rev-vdW-DF2//PBE0-D3(BJ) gives the gas-phase reaction HCOOH → COOH + H (remark: not checked against measurements) a reaction enthalpy at 298 K of 402.5 kJ/mol. PBEsol gives polar orthorhombic (Pca21) ZrO2 with Si on 3.12% of the cation sites and uncompensated vacancies on 3.12% of the O sites (stress-free, one quasi-random Zr31SiO62 cell, single domain, axis 1 the long one and 3 along the polarization as counted from fluorite) (remark: not checked against measurements) an elastic constant C11 of 345 GPa, an elastic constant C22 of 362 GPa, an elastic constant C33 of 331 GPa, an elastic constant C23 of 125 GPa, an elastic constant C13 of 111 GPa and an elastic constant C12 of 145 GPa. PBEsol gives Pca2₁ ZrO₂ with Si on 6.25% and Ce on 6.25% of the cation sites (stress-free, one quasi-random Zr28Si2Ce2O64 cell) (remark: not checked against measurements) a mean electronic dielectric constant of 5.59. r2SCAN+rVV10 gives one H2O molecule in B/P co-doped amorphous silica (3 B and 2 P per 14 Si, Si₂₈B₆P₄O₇₅ supercell) (at one cell's bottleneck, in a ring of 8 Si, 2 B, 1 P and 11 O atoms, centred 2.04 Å from the nearest atom of the undisturbed glass, closest contact H to O 1.58 Å) (remark: not checked against measurements; the glass is a bond-switching model; a lower path may be missing) a permeation energy barrier ΔE_perm (top of the easiest pathway through the glass, with the free gas as zero) of 0.16 eV, a bottleneck energy of the easiest diffusion path through the glass, relative to the most stable site of 0.85 eV and a zero-point energy correction to the permeation barrier of 0.12 eV.